First-principles data

amorphous InGaZnO4 generated with a cooling rate of 3 K/ps, 24 Zn atoms, defect-free quenched configuration #1
functional: r²SCAN
remark: such values missed their lab check; a learned potential made the glass
mean absolute ⁶⁷Zn quadrupolar coupling constant C_Q over all sites: 21.0 MHz
average absolute nuclear quadrupole coupling constant (C_Q) of ⁶⁷Zn for the 18 sites with 4-fold oxygen coordination: 21.9 MHz
average absolute nuclear quadrupole coupling constant (C_Q) of ⁶⁷Zn for the 6 sites with 5-fold oxygen coordination: 18.3 MHz

isolated neutral P–As diatomic system, lowest-energy electronic solution found, classical scattering integral over the repulsive part of the pair potential, energy as E_CM
functional: scalar-relativistic PBE0
remark: not checked against measurements
transport cross section at 100 eV: 3.42 Å²
transport cross section at 300 eV: 1.97 Å²
transport cross section at 1000 eV: 1.00 Å²
transport cross section at 3000 eV: 0.467 Å²

reaction SiI* → I* + Si* on Ru/Si-terminated CsCl-type RuSi(110)
functional: rev-vdW-DF2
stretched Si-I bond length in the TS geometry (bond breaking): 2.85 angstrom
rigid-slab imaginary frequency at the first-order saddle point, given as a positive number: 20 cm^-1
net Bader charge of the adsorbate at the transition state: 0.16 e
ΔZPE‡ (forward): -0.02 eV

the reaction Rh(CH3)(CO)2* + H* → Rh(CO)2* + CH4* on Rh(211)
functional: r2SCAN+rVV10//rev-vdW-DF2
remark: the same calculation in rev-vdW-DF2 missed its lab check; the slab's lower magnetic state isn't used
activation energy relative to the separately adsorbed reactants: 0.86 eV

EtCpH* on Ru(10-11), EtCpH: 1-ethylcyclopentadiene
functional: RPBE//rev-vdW-DF2
remark: the same calculation in rev-vdW-DF2 missed its lab check on binding energies
harmonic-oscillator adsorption free energy at 10 Pa, 200 °C: 0.60 eV
harmonic-oscillator adsorption free energy at 10 Pa, 300 °C: 0.91 eV
harmonic-oscillator adsorption free energy at 10 Pa, 400 °C: 1.21 eV

Al on Ni's site in amorphous Ni50Ta50, mean over sites
functional: RPBE on r2SCAN geometries
remark: not checked against measurements; a learned potential made the glass; only 2 sites gave a value; sites were chosen for an easy hop of the host's atom
binding energy to a neighboring Ni vacancy (positive = attractive): -0.12 eV
vacancy-mediated migration barrier into an adjacent Ni vacancy: 1.48 eV

TiC in Fm-3m, Co migration by the interstitial mechanism
functional: r²SCAN
net Bader charge of the Co atom in the transition state: 0.12 e
transition-state cobalt magnetic moment: 0.0 μ_B
relaxation volume at the saddle point: 16.4 Å³
d_min(Co-C) at the TS: 1.78 angstrom
d_min(Co-Ti) at the TS: 1.87 angstrom

Cu(C2H5)* → Cu(C2H4)* + H* on Cu(111)
functional: optB88-vdW//rev-vdW-DF2
remark: the same calculation in rev-vdW-DF2 missed its lab check; the barrier may be too low, as DFT didn't follow the whole path
activation energy from the adsorbed reactant: 0.89 eV